{"formula": "HfSrPbS4", "sg": "Cmmm", "xc": "PET-OMat-S (machine-learned potential)", "enthalpy of formation [eV per atom]": -1.33}
{"formula": "VTa6C7", "sg": "R-3m", "xc": "r²SCAN+SOC", "enthalpy of formation [eV per atom]": -0.70}
{"formula": "SnGaBiTe", "sg": "R3m", "case": "sheet, layer number N = 1", "xc": "LDA", "remark": "doubtful: it includes the strain energy of another functional's geometry", "enthalpy of formation [eV per atom]": 0.00}
{"formula": "In4AgCu3Hf4Mg4", "sg": "P-43m", "xc": "BEEF-vdW", "remark": "doubtful: it includes the strain energy of another functional's geometry", "enthalpy of formation [eV per atom]": 0.01}